DFT results

| Crystal | Symmetry | measured | Method | Result |
|---|---|---|---|---|
| Ba3MgU2O9 | P-3m1 | - | r²SCAN+U shifted to the HSE06 gap | refractive index for 589 nm light polarised normal to the c axis 2.05; index of refraction along c at a wavelength of 589 nm 2.06 |
| RbGaCr2O8 | C2/m | - | r²SCAN shifted to the HSE06 gap | refractive index at 589 nm nearly normal to the bc plane 2.02; index of refraction along b at a wavelength of 589 nm 2.06; refractive index at 7° from [001] at a wavelength of 589 nm 2.06 |
| ThP2O6F2 | P-3m1 | - | r²SCAN+rVV10 shifted to the HSE06 gap | refractive index for 589 nm light polarised normal to the c axis 1.66; index of refraction along c at a wavelength of 589 nm 1.59 |
| Rb3PaO4 | P2/c | - | r²SCAN shifted to the HSE06 gap | n (λ = 589 nm, E at 12° to a) 1.78; index of refraction along b at a wavelength of 589 nm 1.83; refractive index at 31° from [001] at a wavelength of 589 nm 1.84 |
| CsAg2BiCl6 | R3 | - | r²SCAN+rVV10 shifted to the HSE06 gap | refractive index for 589 nm light polarised normal to the c axis 2.00; index of refraction along c at a wavelength of 589 nm 1.99 |
| Rb4Pr3NpS8 | R-3m | - | r²SCAN+rVV10 shifted to the HSE06 gap | refractive index for 589 nm light polarised normal to the c axis 2.51; index of refraction along c at a wavelength of 589 nm 2.15 |
| RbSbB2O6 | Cc | - | r²SCAN shifted to the HSE06 gap | refractive index at 12° from [001] at a wavelength of 589 nm 1.64; index of refraction along b at a wavelength of 589 nm 1.70; n (λ = 589 nm, E at 48° to a) 1.72 |
| CsInUBr6 | P-31c | - | r²SCAN+U shifted to the HSE06 gap | refractive index for 589 nm light polarised normal to the c axis 1.87; index of refraction along c at a wavelength of 589 nm 1.77 |
| Na5P3O10 (sodium tripolyphosphate) | C2/c | Na5P3O10 (α): refractive index 1.504 (at 589 nm, greatest principal value) | r²SCAN shifted to the HSE06 gap | refractive index at 45° from [001] at a wavelength of 589 nm 1.51; index of refraction along b at a wavelength of 589 nm 1.52; n (λ = 589 nm, E at 42° to a) 1.52 |
| UV3O10 | P-1 | - | r²SCAN+U shifted to the HSE06 gap | refractive index at 35° from [001] at a wavelength of 589 nm 2.55; index of refraction at 8° to the b-axis for a wavelength of 589 nm 2.56; n (λ = 589 nm, E at 34° to a) 2.66 |
| ZrGeTe3 | Pnma | - | r²SCAN+rVV10 shifted to the HSE06 gap | index of refraction for a-polarized light (589 nm) 4.39; index of refraction along b at a wavelength of 589 nm 3.23; index of refraction along c at a wavelength of 589 nm 4.29 |
| SrPb2MnCl8 | P2/m | - | r²SCAN+U+rVV10 shifted to the HSE06 gap | refractive index at 21° from [001] at a wavelength of 589 nm 1.93; n (λ = 589 nm, E at 21° to a) 1.95; index of refraction along b at a wavelength of 589 nm 1.96 |
| CuInNpSe3 | Cmcm | - | r²SCAN+rVV10 shifted to the HSE06 gap | index of refraction for a-polarized light (589 nm) 3.47; index of refraction along b at a wavelength of 589 nm 3.23; index of refraction along c at a wavelength of 589 nm 3.00 |
| Rb2CeSb2O6 | C2/m | - | r²SCAN+rVV10 shifted to the HSE06 gap | index of refraction along c at a wavelength of 589 nm 1.86; index of refraction along b at a wavelength of 589 nm 1.98; refractive index along a* (λ = 589 nm) 2.01 |
| Zn2TaN3 | Cmc21 | - | r²SCAN shifted to the HSE06 gap | index of refraction for a-polarized light (589 nm) 2.59; index of refraction along b at a wavelength of 589 nm 2.51; index of refraction along c at a wavelength of 589 nm 2.52 |
| Ca2ZrMoO6 | P21/c | - | r²SCAN+U shifted to the HSE06 gap | refractive index at 43° from [001] at a wavelength of 589 nm 1.93; refractive index at 55° from [001] at a wavelength of 589 nm 2.11; index of refraction at 43° to the b-axis for a wavelength of 589 nm 2.28 |
| Ru2AsP3 | Pm | - | r²SCAN shifted to the HSE06 gap | index of refraction along b at a wavelength of 589 nm 4.49; n (λ = 589 nm, E at 38° to a) 5.10; refractive index at 37° from [001] at a wavelength of 589 nm 5.24 |
| PaTiBr6 | C2/m | - | r²SCAN+U+rVV10 shifted to the HSE06 gap | index of refraction along b at a wavelength of 589 nm 1.95; refractive index at 35° from [001] at a wavelength of 589 nm 2.07; n (λ = 589 nm, E at 54° to a) 2.15 |
| Li2YScTe4 | P2/m | - | r²SCAN shifted to the HSE06 gap + spin-orbit coupling | refractive index along c* at a wavelength of 589 nm 3.20; index of refraction along b at a wavelength of 589 nm 3.69; index of refraction for a-polarized light (589 nm) 3.76 |
| C20H28N6O6 | P-1 | - | r²SCAN+rVV10 shifted to the HSE06 gap | index of refraction at 53° to the b-axis for a wavelength of 589 nm 1.51; n (λ = 589 nm, E at 38° to a) 1.77; index of refraction at 37° to the b-axis for a wavelength of 589 nm 1.83 |
| C3H9N3O3 | P-1 | - | r²SCAN+rVV10 shifted to the HSE06 gap | n (λ = 589 nm, E nearly ⊥ ab) 1.42; n (λ = 589 nm, E at 40° to a) 1.62; index of refraction at 47° to the b-axis for a wavelength of 589 nm 1.65 |
| BiCd2O2(AsO4) | Cmc21 | - | r²SCAN shifted to the HSE06 gap | index of refraction for a-polarized light (589 nm) 2.05; index of refraction along b at a wavelength of 589 nm 2.02; index of refraction along c at a wavelength of 589 nm 2.10 |
| Cs2Sc2Sb2O7 | P-3m1 | - | r²SCAN shifted to the HSE06 gap | refractive index for 589 nm light polarised normal to the c axis 1.82; index of refraction along c at a wavelength of 589 nm 1.78 |
| SrMgSn(PO4)2 | P-1 | - | r²SCAN shifted to the HSE06 gap | index of refraction at 36° to the b-axis for a wavelength of 589 nm 1.73; refractive index at 37° from [001] at a wavelength of 589 nm 1.74; n (λ = 589 nm, E at 36° to a) 1.77 |